First-principles data

When the conversion of Cl$_2$ and Si(OH)$_2$(GeH$_3$)$_2$ to SiCl(OH)$_2$(GeH$_3$) and GeH$_3$Cl in an aqueous medium (pure water as a continuum only, non-dissociated solutes at 1 mol/L) is calculated with DLPNO-CCSD(T)/CBS//B3LYP-D4 plus ωB97M-V/SMD solvation (remark: checked against only a few measurements), the Δ$_r$G(25 °C) is -359.1 kJ mol⁻¹.
When the aqueous reaction Si(OH)2(OSiH3)(CH(CH3)2) + H2O → Si(OH)3(CH(CH3)2) + SiH3(OH) (undissociated molecules at 1 mol/L in pure water, no explicit solvent) is calculated with ωB97M-V/SMD//B3LYP-D4 (remark: checked against only a few measurements), the Δ$_r$G(25 °C) is 6.9 kJ mol⁻¹ and the electronic energy change of the reaction is 20.5 kJ mol⁻¹.
We ran DLPNO-CCSD(T)/CBS//B3LYP-D4 plus ωB97M-V/SMD solvation on the conversion of CH$_3$C(O)OOH and GeH(OH)(SiH$_3$)$_2$ to CH$_3$COOH and Ge(OH)$_2$(SiH$_3$)$_2$ in an aqueous medium (pure water as a continuum only, non-dissociated solutes at 1 mol/L) (remark: checked against only a few measurements) and found that its Δ$_r$G(25 °C) is -383.3 kJ mol⁻¹.
When the conversion of H$_2$O$_2$ and SiH(OH)$_2$(GeH$_3$) to H$_2$O and Si(OH)$_3$(GeH$_3$) in an aqueous medium (pure water as a continuum only, non-dissociated solutes at 1 mol/L) is calculated with ωB97M-V/SMD//B3LYP-D4 (remark: checked against only a few measurements), the Δ$_r$G(25 °C) is -447.9 kJ mol⁻¹ and the electronic energy change of the reaction is -464.3 kJ mol⁻¹.
We ran ωB97M-V/SMD//B3LYP-D4 on HF + In(OH)$_2$(OGa(OH)$_2$(H$_2$O))(H$_2$O) = GaF(OH)$_2$(H$_2$O) + In(OH)$_3$(H$_2$O) (aqueous, left to right) (pure water as a continuum only, non-dissociated solutes at 1 mol/L) (remark: checked against only a few measurements; the continuum hydrates HF too weakly) and found that its Δ$_r$G(25 °C) is -8.2 kJ mol⁻¹ and its electronic energy change of the reaction is 22.5 kJ mol⁻¹.
We ran r2SCAN-D4/SMD//B3LYP-D4 on the aqueous-phase reaction between NH$_3$ and Ta(O)(OH)$_2$(OTa(O)(OH)$_2$) producing Ta(O)(OH)$_2$(NH$_2$) and Ta(O)(OH)$_3$ (pure water as a continuum only, non-dissociated solutes at 1 mol/L) (remark: checked against only a few measurements) and found that its Δ$_r$G(25 °C) is 59.7 kJ mol⁻¹.
When the aqueous reaction HF + SiF3(OP(O)(OH)2) → SiF4 + H3PO4 (undissociated molecules at 1 mol/L in pure water, no explicit solvent) is calculated with ωB97M-V/C-PCM//B3LYP-D4 (remark: checked against only a few measurements), the Δ$_r$G(25 °C) is -34.5 kJ mol⁻¹.
We ran LC-ωPBE-D3(BJ)/SMD//B3LYP-D4 on the transformation of Si(NH$_2$)(OSiH$_3$)$_2$(NHSiH$_3$) plus H$_3$PO$_4$ into SiH$_3$(NH$_2$) plus Si(NH$_2$)(OSiH$_3$)$_2$(OP(O)(OH)$_2$) under aqueous conditions (pure water as a continuum only, non-dissociated solutes at 1 mol/L) (remark: checked against only a few measurements) and found that its Δ$_r$G(25 °C) is -40.3 kJ mol⁻¹.
When the aqueous reaction H3PO4 + GeH(OH)(GeH3)2 → H2O + P(O)(OH)2(OGeH(GeH3)2) (undissociated molecules at 1 mol/L in pure water, no explicit solvent) is calculated with LC-ωPBE-D3(BJ)/SMD//B3LYP-D4 (remark: checked against only a few measurements), the Δ$_r$G(25 °C) is -17.8 kJ mol⁻¹.
When the conversion of CH$_3$C(O)OOH and GeH$_2$F(GeH$_3$) to CH$_3$COOH and GeH$_2$F(OGeH$_3$) in an aqueous medium (pure water as a continuum only, non-dissociated solutes at 1 mol/L) is calculated with r2SCAN-D4/SMD//B3LYP-D4 (remark: checked against only a few measurements), the Δ$_r$G(25 °C) is -355.0 kJ mol⁻¹.
When the aqueous reaction HF + Si(OH)3(OSi(OH)(OSi(OH)3)2) → Si(OH)4 + Si(OH)3(OSiF(OH)(OSi(OH)3)) (pure water as a continuum only, non-dissociated solutes at 1 mol/L) is calculated with PBE0-D3(BJ)/SMD//B3LYP-D4 (remark: checked against only a few measurements; the continuum hydrates HF too weakly), the Δ$_r$G(25 °C) is -14.0 kJ mol⁻¹.
When the conversion of SiF$_3$(SiH$_3$) and H$_2$O$_2$ to SiF$_3$(OSiH$_3$) and H$_2$O in an aqueous medium (pure water as a continuum only, non-dissociated solutes at 1 mol/L) is calculated with LC-ωPBE-D3(BJ)/SMD//B3LYP-D4 (remark: checked against only a few measurements), the Δ$_r$G(25 °C) is -523.2 kJ mol⁻¹.
We ran ωB97M-V/C-PCM//B3LYP-D4 on the transformation of Si(NH$_2$)$_3$(NHCH$_3$) plus H$_3$PO$_4$ into CH$_3$(NH$_2$) plus Si(NH$_2$)$_3$(OP(O)(OH)$_2$) under aqueous conditions (pure water as a continuum only, non-dissociated solutes at 1 mol/L) (remark: checked against only a few measurements) and found that its Δ$_r$G(25 °C) is -76.5 kJ mol⁻¹.
We ran PBE0-D3(BJ)/SMD//B3LYP-D4 on the aqueous reaction HF + Si(OH)3(C(SiH3)3) → SiF(OH)3 + SiH3(CH(SiH3)2) (pure water as a continuum only, non-dissociated solutes at 1 mol/L) (remark: checked against only a few measurements; the continuum hydrates HF too weakly) and found that its Δ$_r$G(25 °C) is -114.3 kJ mol⁻¹.
When the aqueous reaction H2O + SiF(OH)2(SiH3) → SiF(OH)3 + SiH4 (undissociated molecules at 1 mol/L in pure water, no explicit solvent) is calculated with DLPNO-CCSD(T)/CBS//B3LYP-D4 plus ωB97M-V/SMD solvation (remark: checked against only a few measurements), the Δ$_r$G(25 °C) is -125.0 kJ mol⁻¹.
We ran ωB97M-V/SMD//B3LYP-D4 on the aqueous-phase reaction between HBr and Hf(OH)$_3$(OHf(OH)$_3$) producing HfBr(OH)$_3$ and Hf(OH)$_4$ (pure water as a continuum only, non-dissociated solutes at 1 mol/L) (remark: checked against only a few measurements) and found that its Δ$_r$G(25 °C) is -34.9 kJ mol⁻¹ and its electronic energy change of the reaction is -25.0 kJ mol⁻¹.
We ran PBE0-D3(BJ)/SMD//B3LYP-D4 on the aqueous reaction NH2OH + SiH2(GeH3)2 → SiH2(GeH3)(ONH2) + GeH4 (undissociated molecules at 1 mol/L in pure water, no explicit solvent) (remark: checked against only a few measurements) and found that its Δ$_r$G(25 °C) is -32.7 kJ mol⁻¹.
We ran ωB97M-V/C-PCM//B3LYP-D4 on the conversion of SiHF$_2$(SiH$_3$) and H$_2$O$_2$ to H$_2$O and SiF$_2$(OH)(SiH$_3$) in an aqueous medium (pure water as a continuum only, non-dissociated solutes at 1 mol/L) (remark: checked against only a few measurements) and found that its Δ$_r$G(25 °C) is -452.8 kJ mol⁻¹.
We ran PBE0-D3(BJ)/SMD//B3LYP-D4 on the conversion of Si(OH)$_3$(NHBH$_2$) and HF to BH$_2$(NH$_2$) and SiF(OH)$_3$ in an aqueous medium (pure water as a continuum only, non-dissociated solutes at 1 mol/L) (remark: ωB97M-V favors borates' fluorination far too much, to judge by measurements; the continuum hydrates HF too weakly) and found that its Δ$_r$G(25 °C) is -88.5 kJ mol⁻¹.
When the aqueous-phase reaction between HBr and Zr(OH)$_3$(OZr(OH)$_3$) producing ZrBr(OH)$_3$ and Zr(OH)$_4$ (pure water as a continuum only, non-dissociated solutes at 1 mol/L) is calculated with LC-ωPBE-D3(BJ)/SMD//B3LYP-D4 (remark: checked against only a few measurements), the Δ$_r$G(25 °C) is -35.9 kJ mol⁻¹.
When the aqueous-phase reaction between NH$_3$ and Sn(OH)$_3$(OSn(OH)$_3$) producing Sn(OH)$_3$(NH$_2$) and Sn(OH)$_4$ (pure water as a continuum only, non-dissociated solutes at 1 mol/L) is calculated with r2SCAN-D4/SMD//B3LYP-D4 (remark: checked against only a few measurements), the Δ$_r$G(25 °C) is 12.5 kJ mol⁻¹.
We ran LC-ωPBE-D3(BJ)/SMD//B3LYP-D4 on the aqueous reaction Br2 + S(GeH3)(GeH2OH) → SBr(GeH3) + GeH2Br(OH) (undissociated molecules at 1 mol/L in pure water, no explicit solvent) (remark: checked against only a few measurements) and found that its Δ$_r$G(25 °C) is -71.2 kJ mol⁻¹.
We ran DLPNO-CCSD(T)/CBS//B3LYP-D4 plus ωB97M-V/SMD solvation on the conversion of HF and Si(GeH$_3$)$_3$(SiH$_2$OH) to SiH$_2$F(OH) and SiH(GeH$_3$)$_3$ in an aqueous medium (pure water as a continuum only, non-dissociated solutes at 1 mol/L) (remark: checked against only a few measurements; the continuum hydrates HF too weakly) and found that its Δ$_r$G(25 °C) is -132.4 kJ mol⁻¹.
When the reaction H$_2$O$_2$ + [Al(OH)$_3$(NH$_2$)]⁻ → NH$_3$ + [Al(OH)$_3$(OOH)]⁻ in aqueous solution (pure water as a continuum only, non-dissociated solutes at 1 mol/L) is calculated with DLPNO-CCSD(T)/CBS//B3LYP-D4 plus ωB97M-V/SMD solvation (remark: checked against only a few measurements), the Δ$_r$G(25 °C) is -70.2 kJ mol⁻¹.
When the aqueous reaction HF + Te(GeH3)(GeH2OH) → TeH(GeH3) + GeH2F(OH) (undissociated molecules at 1 mol/L in pure water, no explicit solvent) is calculated with DLPNO-CCSD(T)/CBS//B3LYP-D4 plus ωB97M-V/SMD solvation (remark: checked against only a few measurements; the continuum hydrates HF too weakly), the Δ$_r$G(25 °C) is -4.3 kJ mol⁻¹.
We ran ωB97M-V/C-PCM//B3LYP-D4 on the conversion of Cl$_2$ and GeH$_2$(GeH$_3$)$_2$ to HCl and GeHCl(GeH$_3$)$_2$ in an aqueous medium (pure water as a continuum only, non-dissociated solutes at 1 mol/L) (remark: checked against only a few measurements) and found that its Δ$_r$G(25 °C) is -255.6 kJ mol⁻¹.
We ran LC-ωPBE-D3(BJ)/SMD//B3LYP-D4 on the aqueous-phase reaction between HF and Zr(OH)$_3$(OZrF(OH)$_2$) producing ZrF$_2$(OH)$_2$ and Zr(OH)$_4$ (pure water as a continuum only, non-dissociated solutes at 1 mol/L) (remark: checked against only a few measurements; the continuum hydrates HF too weakly) and found that its Δ$_r$G(25 °C) is -50.5 kJ mol⁻¹.
When H$_2$O + Al(OH)$_2$(OAlF$_2$(H$_2$O))(H$_2$O) = AlF$_2$(OH)(H$_2$O) + Al(OH)$_3$(H$_2$O) (aqueous, left to right) (pure water as a continuum only, non-dissociated solutes at 1 mol/L) is calculated with ωB97M-V/SMD//B3LYP-D4 (remark: checked against only a few measurements), the Δ$_r$G(25 °C) is 35.0 kJ mol⁻¹ and the electronic energy change of the reaction is 63.4 kJ mol⁻¹.
When the aqueous reaction H2O2 + SiF3(SiH2OH) → H2O + SiF3(OSiH2OH) (undissociated molecules at 1 mol/L in pure water, no explicit solvent) is calculated with ωB97M-V/C-PCM//B3LYP-D4 (remark: checked against only a few measurements), the Δ$_r$G(25 °C) is -574.1 kJ mol⁻¹.
When the aqueous reaction HF + GeH2F(GeH3) → GeHF2(GeH3) + H2 (undissociated molecules at 1 mol/L in pure water, no explicit solvent) is calculated with ωB97M-V/C-PCM//B3LYP-D4 (remark: checked against only a few measurements), the Δ$_r$G(25 °C) is -42.2 kJ mol⁻¹.
When the conversion of SiH$_2$F(GeH$_3$) and H$_2$O to SiHF(OH)(GeH$_3$) and H$_2$ in an aqueous medium (pure water as a continuum only, non-dissociated solutes at 1 mol/L) is calculated with r2SCAN-D4/SMD//B3LYP-D4 (remark: checked against only a few measurements), the Δ$_r$G(25 °C) is -87.5 kJ mol⁻¹.
When the aqueous reaction H2O + Si(OH)3(OHf(OH)3) → Si(OH)4 + Hf(OH)4 (undissociated molecules at 1 mol/L in pure water, no explicit solvent) is calculated with DLPNO-CCSD(T)/CBS//B3LYP-D4 plus ωB97M-V/SMD solvation (remark: checked against only a few measurements), the Δ$_r$G(25 °C) is 17.6 kJ mol⁻¹.